Computed values

When monoclinic Mg3CdHf4Au6 in Pm, No. 6 is calculated with r2SCAN, the mean distance from the Au site to its first shell of neighbours is 3.000 Å. We ran GW (G₀W₀@HSE06) on orthorhombic AlBiTe in Pnma, No. 62 and found that its calculated smallest direct gap is 1.806 eV and its median energy of the optical transitions is 4.076 eV. When trigonal Zr2TiTaS8 in P-3m1, No. 164 is calculated with HSE06 (remark: doubtful: it includes the strain energy of another functional's geometry), the formation energy is -1.4 eV per atom. We ran PBEsol on cubic SiN2 in Pa-3, No. 205 (-2.4% [001] uniaxial strain) (remark: doubtful) and found that its hole mass (harmonic mean over directions) is 0.714 m_e. We ran PET-OMat-S+D3(BJ) (machine-learned potential) on tetragonal InAgSe2 in P-42_1m, No. 113 (at the lattice parameters of YAgSe2) and found that its shear modulus (Hill average) is 13.03 GPa, its Young's modulus (Hill average) is 36.07 GPa, its elastic constant C11 is 67.49 GPa, its elastic constant C12 is 46.02 GPa, its elastic constant C13 is 42.86 GPa and its elastic constant C33 is 66.77 GPa. When orthorhombic CsMg3ZnPAs2 in Pmm2, No. 25 is calculated with PBEsol, the formation energy is -0.6 eV per atom. We ran rev-vdW-DF2 on rhombohedral As4Te3 in R-3m, No. 166 and found that its volume is 26 Å³ per atom. When tetragonal Mg2LiAlTe4 in I-42m, No. 121 is calculated with optPBE-vdW, the calculated smallest direct gap is 2.409 eV. When trigonal Sc2SnGeO5 in P3m1, No. 156 is calculated with B3PW91, the onset of strong absorption (10 per μm) is 0.859 eV, the reflectance at 589 nm is 18.81 %, the refractive index at 589 nm is 2.387, the extinction coefficient at 589 nm is 0.537, the refractive index at 193 nm is 2.416 and the extinction coefficient at 193 nm is 1.381. When trigonal PbMn2F6 in P-31m, No. 162 is calculated with MS-PBEl, the calculated band gap is 2.5 eV. We ran r2SCAN on orthorhombic Ga2CrTeO8 in Cmmm, No. 65 (under biaxial strain of -1.2% in the (001) plane) and found that its largest spin moment on one atom is 2.111 μB and its mean in-plane stress, positive in tension is -4.936 GPa. When tetragonal HgGaSe2 in I4/mcm, No. 140 (external pressure of 2 GPa) is calculated with r2SCAN, the change in volume is -5.492 %.